Computed values

compound & symmetry & system & method & remark & solution energy of Os relative to bulk Os and bulk Al [eV] \\
\hline
PtAl2 (platinum dialuminide) & Fm-3m, No. 225 & point defect Os_Al & optB86b-vdW on r2SCAN geometries & not checked against measurements & 2.75 \\